First-principles data

| Crystal | Symmetry | System | Functional | Remark | Result |
|---|---|---|---|---|---|
| elemental silicon-I | - | Ga-Ga pair (GaSi–GaSi), in its lowest form at each charge | DFT (r2SCAN) | the pair may not be bound | relaxation volume for q = -2, E$_{F}$ at the VBM 5.4 Å³; defect relaxation volume in charge state -2 at E$_{F}$ = E$_{CBM}$ 11.0 Å³; rate of change of the formation energy with equibiaxial tensile strain in (001), charge -2, Fermi level at the top of the valence band -41 meV/%; strain sensitivity of the defect formation energy under [110] uniaxial tensile stress, signed minimum over orientations (q = -2, Fermi level at VBM) -20 meV/%; max. dE_f/dε over orientations (uniaxial stress ∥ [110], tensile ε > 0, q = -2, E$_{F}$ = E$_{VBM}$) -18 meV/% |
| wurtzite AlN | P63mc | Zr on Al's site next to a vacancy of N, in its lowest form at each charge | DD-r2SCAN | not checked against measurements | relaxation volume for q = +1, E$_{F}$ at the VBM 5.8 Å³; defect relaxation volume in charge state +1 at E$_{F}$ = E$_{CBM}$ 12.8 Å³; rate of change of the formation energy with equibiaxial tensile strain in (001), charge +1, Fermi level at the top of the valence band -51 meV/%; strain sensitivity of the defect formation energy under [100] uniaxial tensile stress, signed minimum over orientations (q = +1, Fermi level at VBM) -31 meV/%; max. dE_f/dε over orientations (uniaxial stress ∥ [100], tensile ε > 0, q = +1, E$_{F}$ = E$_{VBM}$) 7 meV/% |